{"compound": "macedonite (O₃PbTi)", "system": "Nb at the Pb position", "method": "HSE06", "remark": "less sure for a partly filled d or f shell; the host's gap is unsure", "charge-state transition level (+2/+3) referenced to the VBM [eV]": 1.72, "charge-state transition level (+2/+3) under the CBM [eV]": 1.39, "charge-state transition level (+1/+2) referenced to the VBM [eV]": 2.58, "charge-state transition level (+1/+2) under the CBM [eV]": 0.53}
{"compound": "corundum (Al₂O₃)", "system": "pair made of Hf at the Al position and Si at the Al position, in its lowest form at each charge", "method": "r²SCAN", "remark": "the pair may not be bound; its two charges lie on unlike sites or axes; not checked against measurements", "charge-state transition level (0/+2) referenced to the VBM [eV]": 4.66, "∂(ε(+2/0) − E_VBM)/∂P [meV/GPa]": 24, "pressure derivative of the (+2/0) level depth below the conduction-band minimum [meV/GPa]": 25}
{"compound": "wurtzite AlN", "system": "pair made of Ge at the Al position and Zr at the Al position, in its lowest form at each charge", "method": "HSE06", "remark": "the pair may not be bound; its two charges lie on unlike sites or axes; not checked against measurements", "charge-state transition level (0/+2) referenced to the VBM [eV]": 3.89, "∂(ε(+2/0) − E_VBM)/∂P [meV/GPa]": 17, "pressure derivative of the (+2/0) level depth below the conduction-band minimum [meV/GPa]": 26}
{"compound": "monoclinic WO₃ (tungsten oxide)", "space_group": "#14", "system": "Ba at the W position", "method": "HSE06", "remark": "the host's gap is unsure", "charge-state transition level (−2/0) referenced to the VBM [eV]": 1.80, "charge-state transition level (−2/0) under the CBM [eV]": 1.37, "charge-state transition level (−4/−2) referenced to the VBM [eV]": 2.29, "charge-state transition level (−4/−2) under the CBM [eV]": 0.87}
{"compound": "sphalerite-type CdTe", "system": "Zr at the Cd position", "method": "DD-RSH-CAM", "remark": "spin-orbit coupling matters here, and is left out; less sure for a partly filled d or f shell", "charge-state transition level (+1/+2) referenced to the VBM [eV]": 0.95, "charge-state transition level (+1/+2) under the CBM [eV]": 1.01, "charge-state transition level (0/+1) referenced to the VBM [eV]": 1.66, "charge-state transition level (0/+1) under the CBM [eV]": 0.31}
{"compound": "rhombohedral Sb₂Te₃", "space_group": "#166", "system": "Re at the Sb position", "method": "r²SCAN+rVV10 with HSE06 band edges", "remark": "an unsure finite-size correction; spin-orbit coupling matters here, and is left out; less sure for a partly filled d or f shell; a charge may not be stable; this method missed its lab check", "charge-state transition level (−1/0) referenced to the VBM [eV]": 0.39, "charge-state transition level (−1/0) under the CBM [eV]": 0.05}
{"compound": "cubic CeO₂", "system": "Ir at the Ce position", "method": "G₀W₀@r²SCAN + r²SCAN relaxation energies", "remark": "spin-orbit coupling matters here, and is left out; less sure for a partly filled d or f shell; r2SCAN misplaces the host's 4f levels; a charge may not be stable; the host's gap may be too narrow; a doubtful quasiparticle; not converged with the cell's size; not checked against measurements", "charge-state transition level (−1/0) referenced to the VBM [eV]": 2.46}
{"compound": "isolated Ga atom dissolved in a-SiOₓ of composition x = 1.75", "system": "mean over cells' lowest sites", "method": "HSE06 on r²SCAN geometries", "remark": "not checked against measurements; the glass is a bond-switching model; a charge between them is left out, as it didn't stay on the guest", "charge-state transition level (+1/+3) referenced to the VBM [eV]": 0.45}
{"compound": "wurtzite GaN", "space_group": "P63mc", "system": "Li on Ga's site next to S on N's site, net spin 1 μB at charge 0 and 0 μB at charge -1", "method": "r²SCAN", "remark": "this method missed its lab check", "charge-state transition level (−1/0) referenced to the VBM [eV]": 0.35, "charge-state transition level (−1/0) under the CBM [eV]": 2.01}
{"compound": "cubic O₃Y₂", "space_group": "#206", "system": "pair made of Ca at the Y position and Ge at the Y position, in its lowest form at each charge", "method": "DD-r²SCAN", "remark": "its two charges lie on unlike sites or axes; not checked against measurements", "charge-state transition level (0/+1) referenced to the VBM [eV]": 1.73, "∂(ε(+1/0) − E_VBM)/∂P [meV/GPa]": -9, "pressure derivative of the (+1/0) level depth below the conduction-band minimum [meV/GPa]": 39}
{"compound": "Aurivillius-phase Bi₂O₉SrTa₂", "space_group": "#36", "system": "Mg at an interstitial site", "method": "HSE06", "remark": "a lower state may be missing; the host's gap is unsure; this method missed its lab check", "charge-state transition level (0/+2) referenced to the VBM [eV]": 3.61, "charge-state transition level (0/+2) under the CBM [eV]": 0.15}
{"compound": "luzonite Ga₀.₇₅Al₀.₂₅As", "system": "Pt at the Al position, an ordered alloy", "method": "G₀W₀@r²SCAN + r²SCAN relaxation energies", "remark": "spin-orbit coupling matters here, and is left out; less sure for a partly filled d or f shell; a charge may not be stable; a doubtful quasiparticle; not converged with the cell's size; not checked against measurements", "charge-state transition level (+1/+2) referenced to the VBM [eV]": 0.17}
{"compound": "cubic diamond (C)", "system": "substitutional In atom, net spin 1 μB at charge 0 and 0 μB at charge -1", "method": "r²SCAN", "remark": "this method missed its lab check", "charge-state transition level (−1/0) referenced to the VBM [eV]": 1.27, "charge-state transition level (−1/0) under the CBM [eV]": 3.09}
{"compound": "ordered Hf₀.₅Zr₀.₅O₂", "space_group": "#2", "system": "Se at the O position, an ordered alloy, on the 2i site with 1 Hf + 2 Zr + 1 O neighbours at a mean 2.20 Å", "method": "G₀W₀@r²SCAN + r²SCAN relaxation energies", "remark": "the host's gap may be too narrow; not converged with the cell's size; not checked against measurements", "charge-state transition level (0/+2) referenced to the VBM [eV]": 2.34}
{"compound": "tetragonal rutile O₂Sn", "system": "P at the O position, net spin 1 μB at charge +4 and 0 μB at charge +3", "method": "HSE06", "remark": "it has rearranged away from the named sites; one charge is never the lowest (negative U); the same atoms are lower as another defect; an unsure charge correction", "charge-state transition level (+3/+4) referenced to the VBM [eV]": 2.45, "charge-state transition level (+3/+4) under the CBM [eV]": 0.41}
{"compound": "bixbyite In₂O₃", "system": "pair made of Ga at the In position and Ga at the In position, in its lowest form at each charge", "method": "DD-r²SCAN", "remark": "the pair may not be bound; not checked against measurements", "charge-state transition level (0/+1) referenced to the VBM [eV]": 1.08, "∂(ε(+1/0) − E_VBM)/∂P [meV/GPa]": -17, "pressure derivative of the (+1/0) level depth below the conduction-band minimum [meV/GPa]": 53}
{"compound": "zinc-blende AsGa", "system": "Au at an interstitial site, net spin 1 μB at charge 0 and 0 μB at charge -1, in a metastable form at charge -1", "method": "DD-r²SCAN", "remark": "one charge is never the lowest (negative U)", "charge-state transition level (−1/0) referenced to the VBM [eV]": 1.10, "charge-state transition level (−1/0) under the CBM [eV]": 0.25}
{"compound": "3C-CSi", "space_group": "#216", "system": "W at the Si position, net spin 1 μB at charge +1 and 2 μB at charge 0", "method": "HISS", "remark": "this method missed its lab check", "charge-state transition level (0/+1) referenced to the VBM [eV]": 1.97, "charge-state transition level (0/+1) under the CBM [eV]": 0.78, "observed": "CSi (4H, P63mc): defect level below the conduction band = 1.45 eV (for W, deep donor (+/0), approximate optical photoionization threshold, photo-induced absorption threshold)"}
{"compound": "α-quartz O₂Si", "system": "pair made of Al at the Si position and N at the O position, in its lowest form at each charge", "method": "HSE06", "remark": "the pair may not be bound; not checked against measurements", "charge-state transition level (−1/0) referenced to the VBM [eV]": 3.12, "∂(ε(0/-1) − E_VBM)/∂P [meV/GPa]": -23, "pressure derivative of the (0/-1) level depth below the conduction-band minimum [meV/GPa]": 128}
{"compound": "stibnite Sb2S3", "space_group": "Pnma", "system": "interstitial Zn", "method": "r²SCAN+rVV10 with HSE06 band edges", "remark": "a lower state may be missing", "charge-state transition level (0/+2) referenced to the VBM [eV]": 1.12, "charge-state transition level (0/+2) under the CBM [eV]": 0.71}
{"compound": "rhombohedral Bi₂Te₃", "space_group": "#166", "system": "Ge at the Bi position", "method": "r²SCAN+rVV10 with HSE06 band edges + a hydrogenic model with r²SCAN's band mass", "remark": "spin-orbit coupling matters here, and is left out; this method missed its lab check", "charge-state transition level (−1/0) referenced to the VBM [eV]": 0.00, "charge-state transition level (−1/0) under the CBM [eV]": 0.84}
{"compound": "tetragonal HfO₄Si", "space_group": "#141", "system": "K at the Si position", "method": "G₀W₀@r²SCAN + r²SCAN relaxation energies", "remark": "the host's gap may be too narrow; the carriers probably lie mostly on the host's atoms; not converged with the cell's size; not checked against measurements", "charge-state transition level (+2/+3) referenced to the VBM [eV]": 1.53, "charge-state transition level (+1/+2) referenced to the VBM [eV]": 1.41}
{"compound": "monoclinic HfO2", "space_group": "P21/c", "system": "W on Hf's site next to a vacancy of Hf, net spin 2 μB at charge +2 and 1 μB at charge +1", "method": "HSE06", "remark": "the same atoms are lower as another defect; the pair isn't bound at some charges", "charge-state transition level (+1/+2) referenced to the VBM [eV]": 0.91, "charge-state transition level (+1/+2) under the CBM [eV]": 4.81}
{"compound": "tetragonal O₃SrTi", "space_group": "#140", "system": "Cu at the Ti position, net spin 1 μB at charge +2 and 0 μB at charge +1", "method": "HSE06", "remark": "depends on the cell's size; the host itself traps this carrier about as well; may include a distortion of the host itself", "charge-state transition level (+1/+2) referenced to the VBM [eV]": 0.44, "charge-state transition level (+1/+2) under the CBM [eV]": 2.91}
{"compound": "cubic ordered Ga₀.₇₅Al₀.₂₅P", "space_group": "#215", "system": "B at the P position, an ordered alloy", "method": "r²SCAN with HSE06 band edges", "charge-state transition level (−2/−1) referenced to the VBM [eV]": 0.87, "charge-state transition level (−2/−1) under the CBM [eV]": 1.42}
{"compound": "zinc-blende InP", "space_group": "#216", "system": "interstitial P, net spin 0 μB at charge +3 and 1 μB at charge +2", "method": "HSE06", "remark": "one charge is never the lowest (negative U)", "charge-state transition level (+2/+3) referenced to the VBM [eV]": 0.25, "charge-state transition level (+2/+3) under the CBM [eV]": 1.10}
{"compound": "m-O₂Zr", "system": "interstitial Zr, net spin 1 μB at charge +1 and 0 μB at charge 0", "method": "r²SCAN", "remark": "this method missed its lab check", "charge-state transition level (0/+1) referenced to the VBM [eV]": 3.69, "charge-state transition level (0/+1) under the CBM [eV]": 0.46}
{"compound": "c-Si", "system": "pair made of a substitutional Sb atom and C at an interstitial site, net spin 1 μB at charge 0 and 0 μB at charge -1", "method": "HSE06", "charge-state transition level (−1/0) referenced to the VBM [eV]": 1.06, "charge-state transition level (−1/0) under the CBM [eV]": 0.08}
{"compound": "Nb_Mo+C_S complex, two substituents on neighbouring sites, in isolated free-standing monolayer 2H-MoS₂", "method": "HSE06", "remark": "such values missed their lab check", "charge-state transition level (−1/0) referenced to the VBM [eV]": 0.91, "charge-state transition level (−1/0) under the CBM [eV]": 1.31, "vacuum-referenced (0/-1) charge transition level [eV]": -5.46, "charge-state transition level (−2/−1) referenced to the VBM [eV]": 2.53, "charge-state transition level (−2/−1) under the CBM [eV]": -0.31, "vacuum-referenced (-1/-2) charge transition level [eV]": -3.84}
{"compound": "amorphous Si₃N₄ with one added Ag atom", "system": "mean over cells' lowest sites", "method": "DD-PBE0 on r²SCAN geometries", "remark": "not checked against measurements; a learned potential made the glass; the guest binds to a flaw of the glass in some cells; charge or spin leaves the guest in some cells", "charge-state transition level (+1/+2) referenced to the VBM [eV]": 0.37}
{"compound": "orthorhombic YF3", "space_group": "Pnma", "system": "H on F's site, on the 8d site with 3 Y + 8 F neighbours at a mean 2.55 Å", "method": "DD-RSH-CAM", "remark": "the carriers may be the host's own; a charge may not be stable; the host's gap may be too wide", "charge-state transition level (−2/0) referenced to the VBM [eV]": 11.94, "charge-state transition level (−2/0) under the CBM [eV]": 1.58, "charge-state transition level (−3/−2) referenced to the VBM [eV]": 12.00, "charge-state transition level (−3/−2) under the CBM [eV]": 1.51, "charge-state transition level (−4/−3) referenced to the VBM [eV]": 12.44, "charge-state transition level (−4/−3) under the CBM [eV]": 1.08}
{"compound": "an extra Rh atom in borosilicate glass with four B to 15 Si", "system": "mean over cells' lowest sites", "method": "HSE06 on r²SCAN geometries", "remark": "not checked against measurements; the glass is a bond-switching model", "charge-state transition level (+1/+2) referenced to the VBM [eV]": 1.31, "charge-state transition level (0/+1) referenced to the VBM [eV]": 4.25, "charge-state transition level (−1/0) referenced to the VBM [eV]": 5.33}